Co9MnVW in R3m by r2SCAN meta-GGA -> ρλ figure of merit along the worst transport axis 18.6 ×10⁻¹⁶ Ω m², transport spin polarisation 5 %
CeIr3Si2 in Imma by r2SCAN meta-GGA -> ρ_calc 13.1 g/cm³
Ba4MnAs4 in P42/nmc by r²SCAN+rVV10 -> Mn quadrupolar coupling constant CQ (absolute value) 11.4 MHz, highest Mn NQR frequency 3.41 MHz, main component Vzz of the EFG tensor at As 4.73 ×10²¹ V/m², ηQ(As) 0.34, As quadrupolar coupling constant CQ (absolute value) 35.6 MHz, highest As NQR frequency 18.1 MHz
Li2PPd3 in R-3m by r2SCAN meta-GGA -> mean net atomic charge of Li from Bader analysis 0.88 e, mean net atomic charge of Pd from Bader analysis -0.48 e, mean net atomic charge of P from Bader analysis -0.31 e
EuLiSb in Pnma by r²SCAN+rVV10 -> net magnetic moment μ 2.33 Bohr magnetons per atom
sodium europium molybdate in I-4, 151Eu Mössbauer spectrum by r2SCAN meta-GGA -> europium isomer shift referenced to EuF3 1.1 mm/s
C8H16Ag2N8Pt in P-1 by r²SCAN+rVV10 shifted to the HSE06 gap -> optical absorption edge at 1 μm⁻¹ (direct transitions only) 3.54 eV, computed offset of the absorption onset above the band gap 0.04 eV, optical absorption edge at 10 μm⁻¹ (direct transitions only) 3.56 eV, α_dir(589 nm) 0.00 per μm, ideal PCE at 0.5 μm absorber thickness (direct transitions only) 1.1 %
MoNb2O8 in P1 by r2SCAN meta-GGA -> formation enthalpy -2.58 eV per atom
Pd4AuB in C2/c by r2SCAN meta-GGA -> 4d orbital population per Pd atom (occupied states) 9.3, Pd 4d-band center vs. EF (occupied states) -2.88 eV, 5d orbital population per Au atom (occupied states) 9.7, Au 5d-band center vs. EF (occupied states) -3.97 eV, 2p orbital population per B atom (occupied states) 2.2, B 2p-band center vs. EF (occupied states) -5.00 eV
Ru5Rh in Amm2 by r2SCAN meta-GGA -> imaginary part of the interband dielectric function at 0.5 eV 151, imaginary part of the interband dielectric function at 0.75 eV 71, imaginary part of the interband dielectric function at 1 eV 53, imaginary part of the interband dielectric function at 1.25 eV 45, imaginary part of the interband dielectric function at 1.5 eV 47, imaginary part of the interband dielectric function at 2 eV 53
Cs2HgO2 in I4/mmm by r²SCAN+rVV10 -> distance to the convex hull 0.0 meV per atom, E_coh per atom 2.80 eV per atom, ρ_calc 6.04 g/cm³, formation energy with SOC -1.215 eV per atom
SrCoAgGe in P4/nmm by r2SCAN meta-GGA -> average volume per atom 21.8 Å3/atom
BaO6VW in C2 by r²SCAN+U shifted to the HSE06 gap -> optical absorption edge at 1 μm⁻¹ (direct transitions only) 2.94 eV, computed offset of the absorption onset above the band gap 0.08 eV, optical absorption edge at 10 μm⁻¹ (direct transitions only) 3.01 eV, α_dir(589 nm) 0.00 per μm, ideal PCE at 0.5 μm absorber thickness (direct transitions only) 4.1 %
Ca2Ir3PdSn4 in P-4m2 by r2SCAN meta-GGA -> Bader volume averaged over Ca sites 14.6 Å³, Bader volume averaged over Ir sites 27.8 Å³, Bader volume averaged over Pd sites 21.6 Å³, Bader volume averaged over Sn sites 20.7 Å³
In6Se7 in P21/m by r²SCAN+rVV10 -> In-5s N(EF) per eV per In atom 0.003, In-5p N(EF) per eV per In atom 0.001, Se-4p N(EF) per eV per Se atom 0.004
Sr3Pd3Zn8 in Immm by r2SCAN meta-GGA -> mean net atomic charge of Sr from Bader analysis 1.35 e, mean net atomic charge of Pd from Bader analysis -0.82 e, mean net atomic charge of Zn from Bader analysis -0.20 e